Computed values

We ran revTPSS on a 2D sheet of HfMoS₄ and found that its workfunction is 6.20 eV.